Compound	Symmetry	Case	Functional	Result	experiment
cubic stannous telluride	-	(001) in-plane biaxial strain of +1.5%	DFT (PBEsol)	mass per unit volume 6.394 g/cm3; average distance from each atom to its closest neighbor 3.143 angstrom; shortest Te nearest-neighbour distance 3.143 angstrom; longest Te–X distance (X = first-shell neighbor) 3.190 angstrom; ε⊥ (normal to the (001) plane) -0.019 %	unstrained SnTe (Fm-3m): density = 6.445 g/cm³ (single crystal, 300 K)
Cd2SeTe	Cm, #8	-	r2SCAN meta-GGA	mass per unit volume 6.918 g/cm3; average distance from each atom to its closest neighbor 2.843 angstrom; unit-cell edge length a 13.89 angstrom; cell parameter along the b axis 4.162 angstrom; unit-cell edge length c 11.84 angstrom; conventional unit cell angle β 114.8 deg	-
Y2AlN3 (yttrium aluminum nitride)	R3, #146	-	DFT (PBEsol)	mass per unit volume 4.600 g/cm3; average distance from each atom to its closest neighbor 2.037 angstrom; unit-cell edge length a 6.329 angstrom; unit-cell edge length c 15.41 angstrom; avg. NN distance at the Y site (4 neighbors) 2.244 angstrom	-
HfMoCN	P3m1, #156	-	DFT (PBEsol)	mass per unit volume 11.64 g/cm3; average distance from each atom to its closest neighbor 2.182 angstrom; unit-cell edge length a 2.996 angstrom; unit-cell edge length c 5.513 angstrom; avg. NN distance at the Mo site (6 neighbors) 2.163 angstrom	-
In3Na5O4 (indium sodium oxide)	Cmmm, #65	at 5 GPa	DFT (PBE)	mass per unit volume 4.519 g/cm3; average distance from each atom to its closest neighbor 2.231 angstrom; avg. NN distance at the Na site (2 neighbors) 2.326 angstrom	-
Sn3P4 (tin phosphide)	P63/m, #176	-	DFT (PBE)	mass per unit volume 3.764 g/cm3; average distance from each atom to its closest neighbor 2.545 angstrom; unit-cell edge length a 10.88 angstrom; unit-cell edge length c 4.131 angstrom; avg. NN distance at the P site (3 neighbors) 2.562 angstrom	-
In2GaN2As	P3m1	-	DFT (PBEsol)	mass per unit volume 6.328 g/cm3; average distance from each atom to its closest neighbor 2.200 angstrom; unit-cell edge length a 3.641 angstrom; unit-cell edge length c 18.39 angstrom; avg. NN distance at the N site (4 neighbors) 2.168 angstrom	-
ScAlN2 (scandium aluminum nitride)	P3m1, #156	-	DFT (PBE)	mass per unit volume 3.304 g/cm3; average distance from each atom to its closest neighbor 1.953 angstrom; unit-cell edge length a 3.341 angstrom; unit-cell edge length c 5.198 angstrom; avg. NN distance at the Sc site (4 neighbors) 2.065 angstrom	-